Simulation summary

At the DFT-PBEsol level, Cd5 O1 Te4 [I4̄m2, no. 119] (remark: without LO-TO splitting) shows a highest optical phonon frequency at Γ of 280 cm-1.
According to DFT-HSE06, In4PAs3 [C2/m] has a K_0 of 75 GPa.